DFT results

Formula; Symmetry; Theory; Result
cubic Ni3O4; Fd-3m, No. 227; r2SCAN+U; plasmonic quality factor −ε_1/ε_2 at 633 nm 0.09
tetragonal AgRbF3; I4/mcm, No. 140; r2SCAN; "plasmonic quality factor −ε_1/ε_2 at 633 nm 1.7; solar energy absorption of an opaque layer 38 %"